1. clean Ru(0001), C atom (in C13H17HfO; bonded to 3 C and Hf; one of 2 alike) of reacted Hf(MeCp)2Me(OMe) (split into C13H17HfO (on Ru) and CH3 (on Ru)), coverage 0.63 per nm²: RPBE ΔSCF on r²SCAN+rVV10 geometries (remark: its lab check passed, but had no case like this; other products may be lower) C 1s XPS peak position on a Fermi-referenced binding-energy scale calibrated with one measured line 284.68 eV
2. gaseous ZnMeF, name: fluoro(methyl)zinc: PBE0-D3(BJ)//ωB97X-D3(BJ) (remark: not checked against measurements; the ion is at best metastable; a dipole-bound anion wouldn't show in this basis) adiabatic electron affinity (AEA) 0.01 eV
3. hydroxyl-terminated α-Al2O3(0001) (bridging OH, 15.3 nm⁻²), ordered monolayer of the aminosilane C14H16F17NSi (O-H* + R-SiMe2(NMe2) → O-SiMe2R* + HNMe2, R = 1H,1H,2H,2H-perfluorodecyl), 2.56 molecules per nm², 2 per cell: BEEF-vdW on rev-vdW-DF2 geometries (remark: not checked against measurements) monolayer formation energy per molecule from the uncoated substrate and the vapor (negative values favorable) -0.80 eV
4. SiCl3 surface species on NiSi(010) with Ni and Si in the outermost layer (axis lengths b < a < c): RPBE//rev-vdW-DF2 (remark: the same calculation in rev-vdW-DF2 missed its lab check) formation energy w.r.t. HCl(g) + SiH4(g) + H2(g) -2.30 eV